Within r²SCAN, Sc$_3$PtAg$_2$ (P4/mmm) is found to have a density of states at the Fermi energy of 0.65 per eV per atom.

Ho$_5$Pd$_2$In$_4$ (Pbam) was studied in r²SCAN, where its density of states at the Fermi energy equals 0.58 per eV per atom.

Sc$_5$Ag$_4$Si$_6$ (Immm) was studied in r²SCAN, where its density of states at the Fermi energy equals 0.42 per eV per atom.

Within r²SCAN, Au2ZrGe (P4/mmm) is found to have a density of states at the Fermi energy of 0.30 per eV per atom.

Within r²SCAN, ScCu2Zn9 (P6/mmm) is found to have a density of states at the Fermi energy of 0.23 per eV per atom.

ZrFeNiAl (F-43m) was studied in r²SCAN, where its density of states at the Fermi energy equals 0.54 per eV per atom.

Within r²SCAN, Ca$_2$Co$_2$Ge$_2$N (C2/m) is found to have a density of states at the Fermi energy of 0.45 per eV per atom.

Within r²SCAN, La$_2$Mg$_4$PdCu (Amm2) is found to have a density of states at the Fermi energy of 0.48 per eV per atom.